Crystal  System  Theory  Remark  Result
(0001) face of ruthenium with 25% of its hcp hollows filled by oxygen in a 2×2 superstructure  C atom (bonded to 2 H, N and C; C-N 1.46 Å, C-C 1.51 Å; one of 2 alike) of intact adsorbed NEt3, coverage 0.99 × 10¹⁴ cm⁻²  r2SCAN+rVV10  -  shortest C–H bond 1.09 angstrom; longest C–H bond length 1.11 angstrom; z − z(top heavy atom of the adsorbate-free surface) 2.6 angstrom
OH-terminated α-cristobalite SiO2(101) bearing 4.9 single Si–OH groups per square nanometer  C atom (in C4H9AlO; bonded to 3 H and C; one of 2 alike) of the adsorbed product of the step O-AlMe(OiPr)* + H → O-AlMe(OCMe2)* + H2 (earlier: AlMe2(OiPr) monomer binds at O-H and loses Me as CH4), coverage 0.61 × 10¹⁴ cm⁻²  r2SCAN+rVV10  the product may have lower forms  shortest C–H bond 1.09 angstrom; longest C–H bond length 1.10 angstrom; bond distance R(C–C) 1.49 angstrom; z − z(top heavy atom of the adsorbate-free surface) 1.4 angstrom